A neutral Te antisite on the Pt site (Te<sub>Pt</sub>) in orthorhombic TaPtTe<sub>5</sub> (Cmcm, no. 63) (42-atom host supercell, chemical potentials taken from the elemental phases) was studied in r2SCAN+D3(BJ) (remark: doubtful), where its defect formation energy equals 2.36 eV. Within SCAN+rVV10, neutral interstitial Al (Al<sub>i</sub>) in orthorhombic LaCu<sub>4</sub>Al<sub>8</sub> (Immm, no. 71) (26-atom host supercell, chemical potentials taken from the elemental phases) (remark: doubtful: it includes the strain energy of another functional's geometry) is found to have a defect formation energy of 2.46 eV. Within SG4, neutral interstitial Ga (Ga<sub>i</sub>) in monoclinic Mg<sub>2</sub>GaGe (P2<sub>1</sub>/m, no. 11) (32-atom host supercell, chemical potentials taken from the elemental phases) (remark: doubtful: it includes the strain energy of another functional's geometry) is found to have a defect formation energy of 1.02 eV. A neutral Sb antisite on the In site (Sb<sub>In</sub>) (site 4 of 5) in monoclinic ordered InP<sub>0.8</sub>Sb<sub>0.2</sub> (Cm, no. 8) (30-atom host supercell, chemical potentials taken from the elemental phases) was studied in LDA (remark: doubtful: it includes the strain energy of another functional's geometry), where its defect formation energy equals 1.79 eV.